According to r2SCAN-D4/SMD//B3LYP-D4 with no outer waters and a literature proton hydration energy, [Zn(NH3)3(H2O)3]²⁺ = [Zn(NH3)3(OH)]⁺ + 2 H2O + H⁺ (aqueous) (remark: the same calculation in ωB97M-V/SMD missed its lab check; the method's mean absolute error on like measurements is 4.0 log units) has a −log₁₀ Ka (T = 25 °C) of 5.8. At the ωB97M-V/SMD//B3LYP-D4 with no outer waters and a literature proton hydration energy level, Zn(CH2N5)(H2O)5+ = Zn(CH2N5)(OH)(H2O)2 + 2 H2O + H+ (aqueous) (ligand, in any protonation state: 5-aminotetrazolate) (remark: this method missed its lab check; the method's mean absolute error on like measurements is 4.1 log units) shows a −log₁₀ Ka (T = 25 °C) of 6.5 and a standard Gibbs free energy change for the reaction at 25 °C of 37.1 kJ mol⁻¹. At the ωB97M-V/SMD//B3LYP-D4 with 12 explicit outer waters level, the dissociation step [Cd(HO2)(H2O)5]⁺ = [Cd(H2O2)(OH)2(H2O)3] + H⁺ (aqueous) (ligand, in any protonation state: peroxide) (remark: this method missed its lab check; the method's mean absolute error on like measurements is 1.6 log units; a species often fell apart among outer waters) shows a −log₁₀ Ka (T = 25 °C) of 10.0 and a standard Gibbs free energy change for the reaction at 25 °C of 56.9 kJ mol⁻¹. At the ωB97M-V/C-PCM//B3LYP-D4 with no outer waters and a literature proton hydration energy level, [Zn(NO3)(H2O)5]⁺ = [Zn(NO3)(OH)(H2O)3] + H2O + H⁺ (aqueous) (ligand, in any protonation state: nitrate) (remark: the same calculation in ωB97M-V/SMD missed its lab check) shows a −log₁₀ Ka (T = 25 °C) of 6.1. According to ωB97M-V/SMD//B3LYP-D4 with 12 explicit outer waters, [Cu(C6H5N3)(H2O)5]²⁺ = [Cu(C6H4N3)(H2O)4]⁺ + H2O + H⁺ (aqueous) (ligand, in any protonation state: benzotriazole) (remark: this method missed its lab check; the method's mean absolute error on like measurements is 1.6 log units) has a −log₁₀ Ka (T = 25 °C) of 4.6 and a standard Gibbs free energy change for the reaction at 25 °C of 26.3 kJ mol⁻¹. According to r2SCAN-D4/SMD//B3LYP-D4 with 12 explicit outer waters, [ZrCl(OH)(H2O)6]²⁺ = [ZrCl(OH)2(H2O)3]⁺ + 2 H2O + H⁺ (aqueous) (remark: the same calculation in ωB97M-V/SMD missed its lab check; the method's mean absolute error on like measurements is 2.6 log units) has a −log₁₀ Ka (T = 25 °C) of -1.7. According to LC-ωPBE-D3(BJ)/SMD//B3LYP-D4 with no outer waters and a literature proton hydration energy, the ionization of [HfCl(OH)3(H2O)2] in water to its conjugate base [HfCl(OH)4(H2O)]⁻ and H⁺ (remark: the same calculation in ωB97M-V/SMD missed its lab check; the method's mean absolute error on like measurements is 4.1 log units) has a −log₁₀ Ka (T = 25 °C) of 8.3. According to r2SCAN-D4/SMD//B3LYP-D4 with no outer waters and a literature proton hydration energy, the dissociation of aqueous [Pt(H2O)4]²⁺ into [Pt(OH)(H2O)3]⁺ and H⁺ (remark: the same calculation in ωB97M-V/SMD missed its lab check; the method's mean absolute error on like measurements is 4.0 log units) has a −log₁₀ Ka (T = 25 °C) of -3.0. According to ωB97M-V/C-PCM//B3LYP-D4 with no outer waters and a literature proton hydration energy, the reaction [Co(H2O)6]³⁺ ⇌ [Co(OH)(H2O)5]²⁺ + H⁺ in aqueous solution (remark: the same calculation in ωB97M-V/SMD missed its lab check) has a −log₁₀ Ka (T = 25 °C) of -16.3. At the LC-ωPBE-D3(BJ)/SMD//B3LYP-D4 with no outer waters and a literature proton hydration energy level, [Fe(NH3)2(H2O)4]²⁺ = [Fe(NH3)2(OH)(H2O)2]⁺ + H2O + H⁺ (aqueous) (remark: the same calculation in ωB97M-V/SMD missed its lab check; the method's mean absolute error on like measurements is 4.1 log units) shows a −log₁₀ Ka (T = 25 °C) of 9.0. According to ωB97M-V/SMD//B3LYP-D4 with 12 explicit outer waters, the reaction [Ru(NH3)5(H2O)]³⁺ ⇌ [Ru(NH3)5(OH)]²⁺ + H⁺ in aqueous solution (remark: this method missed its lab check; the method's mean absolute error on like measurements is 1.6 log units) has a −log₁₀ Ka (T = 25 °C) of 1.7 and a standard Gibbs free energy change for the reaction at 25 °C of 9.5 kJ mol⁻¹. According to PBE0-D3(BJ)/SMD//B3LYP-D4 with 12 explicit outer waters, the ionization of [In(C2H6O7P2)(OH)(H2O)3] in water to its conjugate base [In(C2H5O7P2)(OH)(H2O)3]⁻ and H⁺ (ligand, in any protonation state: 1-hydroxyethane-1,1-diphosphonate) (remark: the same calculation in ωB97M-V/SMD missed its lab check; the method's mean absolute error on like measurements is 2.2 log units) has a −log₁₀ Ka (T = 25 °C) of 1.8. At the r2SCAN-D4/SMD//B3LYP-D4 with no outer waters and a literature proton hydration energy level, the aqueous equilibrium [WO(OH)(H2O)4]²⁺ ⇌ [WO(OH)2(H2O)3]⁺ + H⁺ (remark: the same calculation in ωB97M-V/SMD missed its lab check; the method's mean absolute error on like measurements is 4.0 log units) shows a −log₁₀ Ka (T = 25 °C) of -7.6. According to ωB97M-V/SMD//B3LYP-D4 with no outer waters and a literature proton hydration energy, the aqueous acid–base equilibrium C5H12NO2S⁺ ⇌ H⁺ + C5H11NO2S (ligand, in any protonation state: L-methioninate) (remark: this method missed its lab check; the method's mean absolute error on like measurements is 3.0 log units) has a −log₁₀ Ka (T = 25 °C) of 0.8 and a standard Gibbs free energy change for the reaction at 25 °C of 4.6 kJ mol⁻¹. According to PBE0-D3(BJ)/SMD//B3LYP-D4 with no outer waters and a literature proton hydration energy, the loss of H⁺ and H2O from the neutral complex [MoO2(O2)(H2O)2] to form [MoO2(O2)(OH)]⁻ in water (ligand, in any protonation state: peroxide) (remark: the same calculation in ωB97M-V/SMD missed its lab check; the method's mean absolute error on like measurements is 4.1 log units) has a −log₁₀ Ka (T = 25 °C) of -4.1. At the LC-ωPBE-D3(BJ)/SMD//B3LYP-D4 with no outer waters and a literature proton hydration energy level, the ionization of [TaO(C2H4NO2)(OH)2(H2O)] in water to its conjugate base [TaO(C2H4NO2)(OH)3]⁻ and H⁺ (ligand, in any protonation state: glycinate) (remark: the same calculation in ωB97M-V/SMD missed its lab check; the method's mean absolute error on like measurements is 4.1 log units) shows a −log₁₀ Ka (T = 25 °C) of 6.8. According to DLPNO-CCSD(T)/CBS//B3LYP-D4 plus ωB97M-V/SMD solvation with no outer waters and a literature proton hydration energy, the ionization of [Pd(OH)4(H2O)2] in water to its conjugate base [Pd(OH)5(H2O)]⁻ and H⁺ (remark: the same calculation in ωB97M-V/SMD missed its lab check; the method's mean absolute error on like measurements is 4.4 log units) has a −log₁₀ Ka (T = 25 °C) of 7.6. At the PBE0-D3(BJ)/SMD//B3LYP-D4 with no outer waters and a literature proton hydration energy level, the reaction [Si(C6H4O2)(OH)3]⁻(aq) ⇌ [SiO(C6H4O2)(OH)2]²⁻(aq) + H⁺(aq) (ligand, in any protonation state: catecholate) (remark: the same calculation in ωB97M-V/SMD missed its lab check; the method's mean absolute error on like measurements is 4.1 log units) shows a −log₁₀ Ka (T = 25 °C) of 22.2. According to r2SCAN-D4/SMD//B3LYP-D4 with 12 explicit outer waters, the dissociation step [Co(H2O2)(O2)(H2O)4]⁺ = [Co(HO2)(O2)(H2O)4] + H⁺ (aqueous) (ligand, in any protonation state: peroxide) (remark: the same calculation in ωB97M-V/SMD missed its lab check; the method's mean absolute error on like measurements is 2.6 log units; a ligand is largely a radical, so the oxidation state is only formal) has a −log₁₀ Ka (T = 25 °C) of 3.8. According to r2SCAN-D4/SMD//B3LYP-D4 with 12 explicit outer waters, the ionization of aqueous CH4S to CH3S⁻ and H⁺ (ligand, in any protonation state: methanethiolate) (remark: the method's mean absolute error on like measurements is 2.0 log units; a structure keeps a stray imaginary mode) has a −log₁₀ Ka (T = 25 °C) of 7.6. At the r2SCAN-D4/SMD//B3LYP-D4 with no outer waters and a literature proton hydration energy level, the ionization of [SnF2(H2O)] in water to its conjugate base [SnF2(OH)]⁻ and H⁺ (remark: the same calculation in ωB97M-V/SMD missed its lab check; the method's mean absolute error on like measurements is 4.0 log units) shows a −log₁₀ Ka (T = 25 °C) of 5.2. At the ωB97M-V/SMD//B3LYP-D4 with 12 explicit outer waters level, the solution-phase ionization [Ge(HO2)(OH)4]⁻ + H2O ⇄ [Ge(HO2)(OH)5]²⁻ + H⁺ (solvent: water) (ligand, in any protonation state: peroxide) (remark: this method missed its lab check; the method's mean absolute error on like measurements is 1.6 log units) shows a −log₁₀ Ka (T = 25 °C) of 9.4 and a standard Gibbs free energy change for the reaction at 25 °C of 53.5 kJ mol⁻¹. At the LC-ωPBE-D3(BJ)/SMD//B3LYP-D4 with no outer waters and a literature proton hydration energy level, the reaction [SeO2(OH)]⁻(aq) ⇌ [SeO3]²⁻(aq) + H⁺(aq) (remark: the same calculation in ωB97M-V/SMD missed its lab check; the method's mean absolute error on like measurements is 4.1 log units) shows a −log₁₀ Ka (T = 25 °C) of 16.4. At the PBE0-D3(BJ)/SMD//B3LYP-D4 with 12 explicit outer waters level, the ionization of [SnCl2(OH)2(H2O)2] in water to its conjugate base [SnCl2(OH)3(H2O)]⁻ and H⁺ (remark: the same calculation in ωB97M-V/SMD missed its lab check; the method's mean absolute error on like measurements is 2.2 log units) shows a −log₁₀ Ka (T = 25 °C) of 1.2. At the ωB97M-V/SMD//B3LYP-D4 with 12 explicit outer waters level, the aqueous equilibrium [RuO(O2)(OH)2(H2O)] ⇌ [RuO(O2)(OH)3]⁻ + H⁺ (ligand, in any protonation state: peroxide) (remark: this method missed its lab check; the method's mean absolute error on like measurements is 1.6 log units; a ligand is largely a radical, so the oxidation state is only formal) shows a −log₁₀ Ka (T = 25 °C) of 8.7 and a standard Gibbs free energy change for the reaction at 25 °C of 49.7 kJ mol⁻¹. According to PBE0-D3(BJ)/SMD//B3LYP-D4 with 12 explicit outer waters, the ionization of [Hf(C6H5O7)(OH)(H2O)3] in water to its conjugate base [Hf(C6H5O7)(OH)2(H2O)2]⁻ and H⁺ (ligand, in any protonation state: citrate) (remark: the same calculation in ωB97M-V/SMD missed its lab check; the method's mean absolute error on like measurements is 2.2 log units) has a −log₁₀ Ka (T = 25 °C) of 6.5. According to r2SCAN-D4/SMD//B3LYP-D4 with no outer waters and a literature proton hydration energy, the ionization of [MoO2(H2PO4)2(H2O)2] in water to its conjugate base [MoO2(H2PO4)2(OH)(H2O)]⁻ and H⁺ (ligand, in any protonation state: phosphate) (remark: the same calculation in ωB97M-V/SMD missed its lab check; the method's mean absolute error on like measurements is 4.0 log units) has a −log₁₀ Ka (T = 25 °C) of -4.8. At the LC-ωPBE-D3(BJ)/SMD//B3LYP-D4 with no outer waters and a literature proton hydration energy level, the reaction [AsCl2(OH)] + H2O ⇌ [AsCl2(OH)2]⁻ + H⁺ in aqueous solution (remark: the same calculation in ωB97M-V/SMD missed its lab check; the method's mean absolute error on like measurements is 4.1 log units) shows a −log₁₀ Ka (T = 25 °C) of 3.9. At the ωB97M-V/SMD//B3LYP-D4 with no outer waters and a literature proton hydration energy level, the dissociation step [SrF(H2O)7]⁺ = [SrF(OH)(H2O)6] + H⁺ (aqueous) (remark: this method missed its lab check; the method's mean absolute error on like measurements is 4.1 log units) shows a −log₁₀ Ka (T = 25 °C) of 16.4 and a standard Gibbs free energy change for the reaction at 25 °C of 93.4 kJ mol⁻¹. According to LC-ωPBE-D3(BJ)/SMD//B3LYP-D4 with no outer waters and a literature proton hydration energy, [Zn(C3H4N2)(H2O)5]²⁺ = [Zn(C3H4N2)(OH)(H2O)3]⁺ + H2O + H⁺ (aqueous) (ligand, in any protonation state: imidazole) (remark: the same calculation in ωB97M-V/SMD missed its lab check; the method's mean absolute error on like measurements is 4.1 log units) has a −log₁₀ Ka (T = 25 °C) of 7.7. According to LC-ωPBE-D3(BJ)/SMD//B3LYP-D4 with no outer waters and a literature proton hydration energy, the dissociation of aqueous [Sn(NH3)2(H2O)2]²⁺ into [Sn(NH3)2(OH)(H2O)]⁺ and H⁺ (remark: the same calculation in ωB97M-V/SMD missed its lab check; the method's mean absolute error on like measurements is 4.1 log units) has a −log₁₀ Ka (T = 25 °C) of 3.0. At the ωB97M-V/SMD//B3LYP-D4 with 12 explicit outer waters plus a DLPNO-CCSD(T) correction found without them level, the ionization of aqueous C3H4N2 to C3H3N2⁻ and H⁺ (ligand, in any protonation state: pyrazole) (remark: the method's mean absolute error on like measurements is 1.0 log units) shows a −log₁₀ Ka (T = 25 °C) of 13.2.